Simulation summary

* α-FeSi2 on GaN(10-10): r²SCAN γ<sub>int</sub> 1.45 J/m2
* c-BN(110) contacted by TiIr<sub>3</sub>: r²SCAN γ<sub>int</sub> 3.53 J/m2